First-principles data

r²SCAN gives Ga5P2As2Sb(100) [Imm2] (thickness t = 8.0 Å) a calculated energy gap of 0.86 eV.

PBE predicts that Co2CuAu3In6 [P2/m] has a V/N of 20.8 Å³/atom.

LDA gives a neutral As-on-Sb antisite (next to 4 Al) in GaAl6As5Sb2 [Cm] (42-atom cell, from the pure elements) a defect formation energy of -0.81 eV.

HSE06@PBE gives MgCd2SeTe2(11-20) [P3m1] (thickness t = 8.9 Å) an E_vac − E_CBM of 3.54 eV.

TPSS gives ZrAsP [Pmc21] (remark: doubtful: it includes the strain energy of another functional's geometry) a ΔHf of -0.96 eV/atom.

PBE predicts that Sc4C3N [Pm-3m] has an average DOS within approximately ±0.4 eV of the Fermi level of 0.577 states/eV per atom.

PBEsol predicts that a thin film exposing the (101) face of BaZn2As2 (approximately 8 Å thick, indexed in the unit cell of the ordered structure) has an ionisation energy of 4.47 eV.

PBE+D3(BJ) gives the neutral Te vacancy (VTe) (6-fold site) in a sheet of ordered Sb2S1.5Te1.5 (supercell of 20 atoms) an E_vac − E_CBM of 4.51 eV.

PBEsol predicts that ordered Mg0.75Zn0.25S(11-20) [P-6m2] (thickness t = 10.6 Å) has an E_vac − E_CBM of 3.52 eV.

LDA gives the (100) surface of Al2SeS [Pmn21] (9.4 Å film) an ionisation energy of 5.36 eV.

PBEsol gives the (100) surface of MgZn4SeTe4 [Imm2] (8.7 Å film) an ionisation energy of 5.38 eV.

PBE predicts that N-site S (S_{N}) (next to 6 Zr) in ZrTiVN3 [P-3m1] (S doping level: 16.7%) has an average DOS within approximately ±0.4 eV of the Fermi level of 0.656 states/eV per atom.

PBEsol predicts that N substituting for O (next to 1 Si) in HfSn2SiO8 [Cmmm] (1 in 16) has a net spin magnetisation per cell of 0.998 μ_B.

LDA gives ordered Ga0.6Al0.4As(100) [Imm2] (thickness t = 8.1 Å) a calculated energy gap of 1.10 eV. In the lab, Ga0.6Al0.4As (alloy, F-43m) shows a band gap of 1.92 eV (film, 296 K, band-edge photoluminescence peak energy, composition by AES).

PBEsol gives the (010) surface of Bi3SbSeTe5 [Cm] (6.5 Å film) an E_vac − E_CBM of 4.15 eV.

PBEsol predicts that PtNiSi2 [P4mm] has a V/N of 12.9 Å³/atom.